Computed values

Sb2Se3 (space group P-3c1, no. 165) was studied in r²SCAN+D4, where its barrier to sliding equals 1.08 meV/Å² and its barrier to sliding, at the harder gap if there are two equals 1.08 meV/Å².

The (210) surface of WIr (space group Pnma) was studied in DFT-r2SCAN, where its work function equals 4.85 eV.

Within the RPA on formation and cohesion (on r²SCAN's orbitals), NiTiScSi2 (space group Pmmn, no. 59) is found to have a cohesive energy by the RPA of 5.05 eV per atom.

Na24K5 (space group I-43m, no. 217) was studied in DFT-r2SCAN, where its net magnetic moment equals 0.00 μB per atom.

GaNi3Si5 (space group Imm2, no. 44) was studied in DFT-PBEsol, where its volume equals 13.2 Å³ per atom.

Within DFT-r2SCAN, Cd2Cu6Sc2Ba3O5 (space group Pmm2, no. 25) is found to have a volume of 17.2 Å³ per atom.

Within DFT-HSE06, CaAs2O6 (space group P-31m, no. 162) is found to have a theoretical least direct gap of 5.97 eV.

Within DFT-HSE06, Bi2O5 (space group C2/c, no. 15) is found to have a theoretical band gap of 0.40 eV.

a (01-18)-oriented ZrSc2N2 surface (space group R-3m, no. 166) was studied in r²SCAN+rVV10, where its work function equals 2.60 eV.

Within DFT-r2SCAN, ZnP3Cl2 (space group P2, no. 3) is found to have a volume of 26.1 Å³ per atom.

Within DFT-r2SCAN, a (10-10)-oriented Nb2CP MAX phase surface (remark: on (10−10), O next to Nb, H to P) is found to have an energy of H2O's fragments side by side in r2SCAN of -1.25 eV.

Nickel on the copper site in kesterite ZnCu2SiS4 was studied in r²SCAN, against HSE06's band edges, where its defect's donor level, below the conduction-band bottom equals 2.24 eV, its defect's acceptor level, above the valence-band top equals 2.21 eV, its defect's deepest level, from the nearer band edge equals 0.78 eV, its peak energy of the acceptor's emission equals 2.00 eV and its defect's classical barrier to capture equals 4.79 eV.